Computed values

| compound | system | functional | remark | σp(T = 300 K) for direct multiphonon capture of a hole at a defect of charge 0 [cm²] | σp(T = 150 K) for direct multiphonon capture of a hole at a defect of charge 0 [cm²] | σp(T = 450 K) for direct multiphonon capture of a hole at a defect of charge 0 [cm²] | nonradiative hole capture coefficient at 300 K, direct multiphonon emission, for a centre initially in charge state 0 [cm³/s] | apparent activation energy Eσ for hole capture at charge 0, from the cross-section near 300 K [eV] |
|---|---|---|---|---|---|---|---|---|
| hexagonal gallium nitride | Sn–vacancy defect pair (SnGa–VGa), total spin moment of 3 μB in the +1 charge state and 2 μB in the 0 charge state | HSE06 + one-dimensional multiphonon theory | the spin is unsure; from an extrapolated curve; depends on where the coupling is taken; such values missed their lab check badly, and real capture can be far faster | 3.3e-15 | 3.6e-15 | 3.2e-15 | 3.3e-08 | 0.00 |